Calculated properties

| crystal | symmetry | functional | remark | calculated band-gap energy [eV] |
|---|---|---|---|---|
| Fe17Ni12 | I-43m | DFT (r2SCAN) | - | 0.00 |
| Tl$_{3}$CmCl$_{6}$ | P2$_{1}$/c | r2SCAN+rVV10 | - | 3.54 |
| strontium calcium tantalum oxide (Sr$_{2}$CaTaO$_{6}$) | C2/m | hybrid DFT (HSE06) | - | 0.10 |
| Ni$_{3}$TeO$_{8}$ | P2 | hybrid DFT (HSE06) | - | 0.41 |
| Sm$_{2}$As$_{4}$O$_{9}$ | P$\bar{1}$ | DFT (r2SCAN) | 4f levels left out | 3.69 |
| BaAg$_{2}$GeTe$_{3}$Se | P1 | hybrid DFT (HSE06) | - | 0.21 |
| KNpTaO6 | Imma | hybrid DFT (HSE06) | - | 3.45 |
| SrSO$_{4}$ | P2$_{1}$/c | hybrid DFT (HSE06) | - | 8.02 |